DFT results

| formula | space group | case | theory | remark | result | measured |
|---|---|---|---|---|---|---|
| Mn2Ba2As2O | C2/m | fluorine on the oxygen site (F_{O}), site fraction 1/4 | PBEsol | - | calculated largest gap near E_F 0.609 eV; calculated E_gap (HOMO-LUMO) 0.000 eV | - |
| Mn3Cd2O8 | C2/m | nitrogen on the oxygen site (N_{O}) (site 1 of 3), site fraction 1/16 | AK13 | not the ground state; doubtful | cell spin magnetic moment 17 Bohr magnetons; largest local spin magnetic moment μ_spin 3.011 Bohr magnetons | - |
| CrTe2I | C2/m | sheet, 2 layers | HSE06+D3(BJ) | - | magnetic moment 0.75 Bohr magnetons per atom | - |
| TiAg4Te4 | I-42m | - | r2SCAN | - | cell volume per atom 29.4 Å3/atom | - |
| VTa7C8 | P-1 | neutral carbon vacancy (Vac_{C}) (site 3 of 4), periodic cell with 32 atoms | HSE06 | - | DOS within ~0.4 eV of E_F 0.292 states/eV per atom | - |
| Sn2RuY | - | thin (001)-oriented layer, approximately 11 Å thick, indexed in the unit cell of the ordered structure | TM | - | DOS within ~0.2 eV of E_F 0.555 states/eV per atom | - |
| W5VN6 | P-6m2 | carbon on the nitrogen site (C_{N}) (site 1 of 3), site fraction 1/24 | PBEsol+DMFT | - | largest screened d-shell local moment in the paramagnetic phase 0.156 Bohr magnetons; max. instantaneous d moment 1.727 Bohr magnetons | - |
| MgCu2GeTe4 | I-42m | Hg substituting for Cu, 1 in 10 | AM05 | doubtful: it includes the strain energy of another functional's geometry | substitution energy 0.16 eV | - |
| vanadium trichloride (VCl3) | P-31m | 2D sheet, number of layers: 1 | r2SCAN+D3(BJ) | - | largest local spin magnetic moment μ_spin 1.815 Bohr magnetons | - |
| iron orthovanadate (FeVO4) | I-4m2 | tungsten on the vanadium site (W_{V}), site fraction 1/4 | DD-RSH-CAM | - | calculated largest gap near E_F 2.582 eV; calculated E_gap (HOMO-LUMO) 2.157 eV; cell spin magnetic moment 1 Bohr magnetons; largest local spin magnetic moment μ_spin 4.204 Bohr magnetons | undoped FeVO4 (phase I, P-1): band gap = 2.1 eV |
| CsK2InCl6 | R3 | neutral In interstitial, 40-atom cell, from the pure elements | HSE06 | - | formation enthalpy 1.19 eV | - |
| GaIrSrBa | R3m | (11-20) surface plane, 8.7 Å thin film | HSEsol+SOC | - | calculated band gap 0.00 eV | - |
| Sr2Mg4SnGe3 | P-4m2 | neutral Ge vacancy (5-fold site), 30-atom cell | optB86b-vdW | - | DOS within ~0.4 eV of E_F 0.246 states/eV per atom | - |
| SnHfSc | - | thin (100)-oriented layer, thickness ≈ 8 Å, indexed as {110} in the underlying tetragonal cell | MS1 | - | DOS within ~0.2 eV of E_F 0.944 states/eV per atom | - |
| Ag8Cu | - | (001) film, about 11 Å thick ({311} on the underlying cubic axes) | MS-B86bl | - | calculated band gap 0.00 eV | - |
| L12 MnPt3 | Pm-3m | (311) surface, 4.7 Å film | HSE06 | - | DOS within ~0.2 eV of E_F 0.443 states/eV per atom; spin polarisation of the electronic states near the Fermi level -4.57 % | - |